Simulation summary

## β-Si3N4 (P63/m), Rh on Si's site, net spin 2 μB at charge -1 and 3 μB at charge -2
HISS results
remark: such values missed their lab check
Eem for electron capture at q = -1 (vertical, if radiative): 2.15 eV
vertical optical ionization energy, electron to the conduction band, initial charge state -2: 3.94 eV
vertical optical emission energy, defect to valence band, charge -2 before capture: 2.69 eV
vertical hole photoionization energy of the defect in charge state -1: 4.48 eV

## m-HfO₂, Ta atom occupying a Hf lattice site, net spin moment: 0 μB for charge +1, 1 μB for charge 0
HISS results
remark: the host also self-traps holes; such values missed their lab check
vertical optical emission energy, defect to valence band, charge 0 before capture: 4.10 eV
vertical hole photoionization energy of the defect in charge state +1: 6.02 eV

## Si, complex formed by an O interstitial and a H interstitial, net spin moment: 0 μB for charge +1, 1 μB for charge 0
HSE06 hybrid DFT results
remark: one charge is never the lowest (negative U); such energies were too low in their lab check
Eem for electron capture at q = +1 (vertical, if radiative): 0.12 eV
vertical optical ionization energy, electron to the conduction band, initial charge state 0: 0.26 eV
vertical optical emission energy, defect to valence band, charge 0 before capture: 0.88 eV
vertical hole photoionization energy of the defect in charge state +1: 1.02 eV